Calculated properties

We ran optB88-vdW on BaO₃ (Aea2) and found that its hole effective mass (harmonic mean over directions) is 2.315 mₑ. When Cd2MgS2Te (I-4m2) is calculated with r²SCAN+rVV10 (remark: doubtful), the hole effective mass (harmonic mean over directions) is 0.554 mₑ. We ran r²SCAN+D3(BJ) on Cu₂Rb₂OSe (Amm2) (remark: doubtful) and found that its hole effective mass (harmonic mean over directions) is 0.591 mₑ. We ran PBEsol on ordered Sc₂Mo₀.₅W₀.₅N₄ (F222) and found that its hole effective mass (harmonic mean over directions) is 0.906 mₑ, its shear modulus (VRH average) is 57.81 GPa, its modulus of elasticity (Hill average) is 153.9 GPa, its maximum zone-centre vibrational frequency of the computational cell is 930.8 cm-1, its ΔE_mix vs. Fddd Sc₂WN₄ and Fddd Sc₂MoN₄ is 0.117 meV/atom and its isotropic Poisson ratio (VRH) is 0.331. When AlMgTlI₂Br₄ (C2) is calculated with LDA, the hole effective mass (harmonic mean over directions) is 0.732 mₑ. We ran r2SCAN on ordered Rb₀.₅Na₀.₅Mg₀.₂₅Zn₀.₇₅P (Fmm2) (remark: doubtful) and found that its hole effective mass (harmonic mean over directions) is 0.546 mₑ. When ordered CaZn₂S₂.₅Se₀.₅ (P3m1) is calculated with PBEsol, the hole effective mass (harmonic mean over directions) is 0.442 mₑ. We ran LDA on Li₂KF₃ (I4/mmm) and found that its hole effective mass (harmonic mean over directions) is 1.924 mₑ.